DFT results

At the vdW-DF-cx level, Ga2TeSe (space group P3m1, No. 156) (ordering with P3m1 symmetry, 33% of pairs unlike) (remark: doubtful: it includes the strain energy of another functional's geometry) shows a formation energy of -0.4 eV/atom. According to PBEsol+DMFT, Sr2TiNbO6 (space group Fm-3m) has a largest lasting moment of a d shell in the paramagnet of 0.157 μB, a largest instantaneous moment of a d shell of 1.433 μB and a mass enhancement of the quasiparticles of 1.233. At the r2SCAN+D3(BJ) level, TiHfS2Se2 (space group P-3m1, No. 164) (+1% biaxial (0001) strain at constant perpendicular cell length) shows an energy relative to the unstrained cell of 1.840 meV/atom, a mean in-plane stress, positive in tension of 1.542 GPa and a density of states within about 0.2 eV of the Fermi level of 0.206 states/eV per atom. According to DFT-HSE06, Ca2GeS3 (space group C2/c, No. 15) has a calculated smallest direct gap of 2.942 eV and a median energy of the optical transitions of 5.579 eV.